Calculations on Fe₃Si (Pm-3n, no. 223) with HSE06 hybrid DFT (remark: doubtful) yield a formation energy per atom of -0.2 eV per atom. In experiments on Fe3Si (Fm-3m), the formation enthalpy is -93.8 kJ/mol (298 K).
Calculations on Rb2Al2BiAsH2 (Pc) (2 + 2 superlattice) with PET-MAD-S 1.6+D3(BJ) (machine-learned potential) yield a formation energy per atom of -0.5 eV per atom.
Calculations on Ni₂Pd (P-3m1, no. 164) with RPA@PBEsol (remark: doubtful: it includes the strain energy of another functional's geometry) yield a formation energy per atom of 0.0 eV per atom.
Calculations on Rb2HfF4Br2 (C2/m) with WC (remark: doubtful: it includes the strain energy of another functional's geometry) yield a formation energy per atom of -3.0 eV per atom.
With WC, we obtain for D023 Al₃Ti (remark: doubtful: it includes the strain energy of another functional's geometry) a formation energy per atom of -0.4 eV per atom. Experiment gives Al3Ti (γ, I4/mmm) a formation enthalpy of -142.3 kJ/mol.
Calculations on Zr₂TeSe (P2₁/c, no. 14) (2/2 SL) with PET-OMAD-S (machine-learned potential) yield a formation energy per atom of -1.1 eV per atom.
With PET-OMat-S (machine-learned potential), we obtain for InScTeSe (Pm, no. 6) (1/1 SL) a formation energy per atom of -0.8 eV per atom.
Calculations on Hf₂CSe (R3m, no. 160) with MACE-MPA-0 (machine-learned potential) yield a formation energy per atom of -1.2 eV per atom.
Calculations on TaSe₂ (R-3m, no. 166) with r2SCAN+rVV10 (remark: doubtful: it includes the strain energy of another functional's geometry) yield a formation energy per atom of -0.9 eV per atom.
Calculations on Ag2AlGaO4 (P-3m1) (1 + 1 superlattice) with HSE06 hybrid DFT yield a formation energy per atom of -1.7 eV per atom.
Calculations on AlNiTcTi (F-43m, no. 216) with mBEEF (remark: doubtful: it includes the strain energy of another functional's geometry) yield a formation energy per atom of -0.7 eV per atom.
Calculations on AuCa₂N (Cmcm, no. 63) with PET-OMAD-S (machine-learned potential) yield a formation energy per atom of -0.8 eV per atom.
Calculations on Ru₂CaSiGe (I4mm, no. 107) with r2SCAN meta-GGA yield a formation energy per atom of -0.7 eV per atom.
Calculations on AlMo₂N (P-6m2, no. 187) with r2SCAN meta-GGA yield a formation energy per atom of -0.3 eV per atom.
With GGA-PBEsol, we obtain for Zr₂Hf₂C (P4/mmm, no. 123) (3/3 SL) a formation energy per atom of -0.3 eV per atom.
With PET-OMat-S (machine-learned potential), we obtain for Cu₂PtLa (R3m, no. 160) a formation energy per atom of -0.5 eV per atom.
Calculations on InCuTe₂ (Pmn2₁, no. 31) with PET-OMat-S (machine-learned potential) yield a formation energy per atom of -0.2 eV per atom. When InCuTe2 (I-42d) is measured, the formation enthalpy is -107.1 kJ/mol.
Calculations on PtCoRuTa (Pmmm, no. 47) with HSE06 hybrid DFT (remark: doubtful: it includes the strain energy of another functional's geometry) yield a formation energy per atom of -0.4 eV per atom.
Calculations on delta-Al₃Pd₂ with r2SCAN meta-GGA yield a formation energy per atom of -0.8 eV per atom.
With r2SCAN meta-GGA, we obtain for Nb₃Ta₃Te₂ (R-3, no. 148) (2/2 SL) a formation energy per atom of -0.1 eV per atom.
Calculations on CoFeMn₂ (C2/m, no. 12) (2/2 SL) with r2SCAN meta-GGA (remark: doubtful: a missing or small moment may come from starting with too little spin, or none) yield a formation energy per atom of 0.5 eV per atom.
Calculations on Ti₂ON (P-62m, no. 189) (2/2 SL) with GGA-PBEsol yield a formation energy per atom of -2.1 eV per atom.
With r2SCAN meta-GGA, we obtain for CoTaZr (Fmmm, no. 69) a formation energy per atom of -0.2 eV per atom.
Calculations on Pd₂Ag₄SrBa (C2/m, no. 12) (2/2 SL) with PET-OMAD-S (machine-learned potential) yield a formation energy per atom of -0.3 eV per atom.
With HSE06 hybrid DFT, we obtain for Ga₂In₂P₂AsSb (C2, no. 5) (3/3 SL) a formation energy per atom of -0.3 eV per atom.
Calculations on TiCuAu (P6/mmm) (1 + 1 superlattice) with LAK (remark: doubtful: it includes the strain energy of another functional's geometry) yield a formation energy per atom of -0.1 eV per atom.
Calculations on PbLiNaGeBr₆ (R3, no. 146) with PBEsol+D3 (remark: doubtful: it includes the strain energy of another functional's geometry) yield a formation energy per atom of -1.3 eV per atom.
Calculations on TiHfTe₃ (P2₁/m, no. 11) with SevenNet-l3i5 (machine-learned potential) yield a formation energy per atom of -0.8 eV per atom.
Calculations on YSiGe (P6/mmm, no. 191) (1/1 SL) with DFT-LDA yield a formation energy per atom of -0.6 eV per atom.
Calculations on Ge₄SSe₃ (Pm, no. 6) with rev-vdW-DF2 yield a formation energy per atom of -0.3 eV per atom.
Calculations on MgSiO3 post-perovskite (Cmcm) with DFT-LDA (remark: doubtful: it includes the strain energy of another functional's geometry) yield a formation energy per atom of -3.2 eV per atom. Experimentally, MgSiO3 (enstatite, Pbca) has a formation enthalpy of -1545 kJ/mol (298 K).
Calculations on NiPt₂Pd₂Fe₃ (I4mm, no. 107) (1/1 SL) with MACE-MPA-0 (machine-learned potential) yield a formation energy per atom of -0.1 eV per atom.